PBEsol ΔSCF on r2SCAN geometries run on hexagonal lanthanum(III) oxide, H–Zr defect pair (H(i)–Zr(La)), charge -2, atom: Zr with 5 O at 2.06 to 2.22 Å, part of the defect (remark: such values missed their lab check, which had only other elements) finished: Zr 3d core-level binding energy shift relative to substitutional Zr on the La site in charge state +1 = -1.63 eV
r2SCAN ΔSCF on HSE06 geometries run on orthorhombic Hf0.5Zr0.5O2(100) slab supported on non-crystalline SiO2, Zr atom (bonded to 7 O at 1.99 to 2.70 Å; 6.2 Å from the defect's centre; 1.3 Å into the orthorhombic Hf0.5Zr0.5O2 from the interface) at interstitial H (charge +1; 2.1 Å into the amorphous SiO2 from the interface) in a stack (remark: atoms' shifts narrowly missed their lab check; one small model of the interface; the alloy is an ordered stand-in) finished: Zr 3d binding-energy shift relative to the defect-free orthorhombic Hf0.5Zr0.5O2 mean line = 0.42 eV
PBEsol ΔSCF on r2SCAN geometries run on m-zirconium oxide, Si–Cl defect pair (Si(Zr)–Cl(O)), charge -1, on the O site with 3 Zr at 2.05 to 2.16 Å, atom: Zr with 6 O at 2.09 to 2.33 Å and 1 Cl at 2.76 Å, 2.8 Å from the defect (remark: such values missed their lab check, which had only other elements) finished: Zr 3d binding energy shift with respect to the pristine bulk = -0.43 eV
PBEsol ΔSCF on r2SCAN geometries run on MIM structure with a monoclinic ZrO2(010) dielectric, TiN(001) electrodes and 5.5 × 10¹⁴ cm⁻² of excess O, Zr atom (bonded to 6 O at 2.03 to 2.31 Å and 1 F at 2.14 Å; bonded to the added F; 3.3 Å into the monoclinic ZrO2(010) from the electrode's outer plane) at F on O's site (2.0 Å into the monoclinic ZrO2(010) from the electrode's outer plane) in a stack (remark: atoms' shifts narrowly missed their lab check; one small model of the interface; a final state screened by an electron from the metal, up to 1 eV under the poorly screened one; the shift's zero is unsure by a few tenths of an eV) finished: Zr 3d binding energy shift referenced to the average in defect-free monoclinic ZrO2(010) at 3–5.5 Å from the metal = 0.17 eV, initial-state Zr 3d binding-energy shift with respect to the mean peak position 3–5.5 Å from the metal in monoclinic ZrO2(010) without the defect = 0.44 eV, final-state (screening) component of the Zr 3d binding-energy shift with respect to the mean peak position 3–5.5 Å from the metal in monoclinic ZrO2(010) without the defect = -0.27 eV
HSE06 ΔSCF on r2SCAN geometries run on monoclinic hafnium dioxide, Zr–Ta defect pair (Zr(Hf)–Ta(Hf)), charge +1, atom: Zr with 7 O at 2.03 to 2.33 Å, part of the defect (remark: such values missed their lab check, which had only other elements) finished: Zr 3d core-level binding energy shift relative to substitutional Zr on the Hf site in charge state 0 = 0.18 eV